Computed values

We ran r2SCAN on a neutral Ga vacancy in MgZn6Ga2 [Immm] (27-atom cell) and found that its average outward relaxation of the first-neighbor shell around the defect is -0.084 angstrom and its maximum host-atom displacement is 0.213 angstrom.
When the neutral point defect Vac_Al in TiRu4NiAl2 [R-3m] (32-atom host supercell) is calculated with r2SCAN, the average outward relaxation of the first-neighbor shell around the defect is -0.056 angstrom and the maximum host-atom displacement is 0.156 angstrom.
We ran r²SCAN+rVV10 on a neutral Bi vacancy (site 2 of 2) in SnGeBi2Te5 [R3m] (36-atom cell) and found that its average outward relaxation of the first-neighbor shell around the defect is -0.056 angstrom and its maximum host-atom displacement is 0.188 angstrom.
When the neutral point defect Sb_Au in Sr2Au2Sb [C2/m] (30-atom host supercell) is calculated with r2SCAN, the average outward relaxation of the first-neighbor shell around the defect is 0.107 angstrom and the maximum host-atom displacement is 0.384 angstrom.
When a neutral Zn vacancy in Sr2AgZn [P4/mmm] (32-atom cell) is calculated with r2SCAN, the average outward relaxation of the first-neighbor shell around the defect is 0.025 angstrom and the maximum host-atom displacement is 0.026 angstrom.
When a neutral Ta vacancy (6-fold site) in Ta5MoN6 [P31m] (36-atom cell) is calculated with r2SCAN, the average outward relaxation of the first-neighbor shell around the defect is 0.055 angstrom and the maximum host-atom displacement is 0.134 angstrom.
We ran r2SCAN on the neutral point defect Vac_Te (site 4 of 6) in BeCd3Zn2Te6 [P1] (24-atom host supercell) and found that its average outward relaxation of the first-neighbor shell around the defect is -0.108 angstrom and its maximum host-atom displacement is 0.837 angstrom.
When the neutral point defect Vac_Al (10-fold site) in Y3Co2Al9 [Immm] (28-atom host supercell) is calculated with r2SCAN, the average outward relaxation of the first-neighbor shell around the defect is -0.048 angstrom and the maximum host-atom displacement is 0.386 angstrom.
We ran r2SCAN on the neutral point defect Vac_Ir in TaMoIr2 [P4/mmm] (32-atom host supercell) and found that its average outward relaxation of the first-neighbor shell around the defect is -0.004 angstrom and its maximum host-atom displacement is 0.099 angstrom.
We ran r²SCAN+D3(BJ) on the neutral point defect Vac_S (site 1 of 7) in NbW3S7Te [P3m1] (36-atom host supercell) and found that its average outward relaxation of the first-neighbor shell around the defect is -0.015 angstrom and its maximum host-atom displacement is 0.057 angstrom.
We ran r2SCAN on the neutral point defect Vac_Ti (site 1 of 4) in Ti9NbZn2 [P4/mmm] (24-atom host supercell) and found that its average outward relaxation of the first-neighbor shell around the defect is -0.032 angstrom and its maximum host-atom displacement is 0.063 angstrom.
When a neutral Cu vacancy in quadruple perovskite CaCu3Mn4O12 [Im-3] (40-atom cell) is calculated with r2SCAN (remark: doubtful), the average outward relaxation of the first-neighbor shell around the defect is 0.062 angstrom and the maximum host-atom displacement is 0.073 angstrom.